Formula  Space group  Theory  Remark  ΔH_mix relative to SnGeO4 (Pmmm) and SnSiO4 (Pmmm) [meV atom⁻¹]
Sn2SiGeO8  Pmmm  LDA  doubtful: it includes the strain energy of another functional's geometry  -2.850